Simulation summary

Calculations on GaAlAs2 [R-3m] with hybrid DFT (HSE06) yield a density of states within about 0.2 eV of the Fermi level of 0.413 states/eV per atom and a mean Fermi velocity of 8.043 10⁵ m/s.
Calculations on TiVGe [P-62m] with hybrid DFT (HSE06) yield a density of states within about 0.2 eV of the Fermi level of 0.385 states/eV per atom, a spin polarisation near the Fermi level of -20.18 % and a largest spin moment on one atom of 1.911 μB.
Calculations on CrMo2VO6 [R3, #146] (at 8 GPa) with DFT-PBEsol yield a density of states within about 0.2 eV of the Fermi level of 0.431 states/eV per atom.
With hybrid DFT (HSE06), we obtain for ScAgZn2 [Fm-3m] a density of states within about 0.2 eV of the Fermi level of 0.317 states/eV per atom and a mean Fermi velocity of 7.029 10⁵ m/s.